Calculations on Pnma GeSe(001) on Fd-3m La2Hf2O7(110) with r²SCAN+rVV10 with HSE06 band edges yield a valence offset (film less substrate) of 3.34 eV and a conduction offset (film less substrate) of -1.24 eV.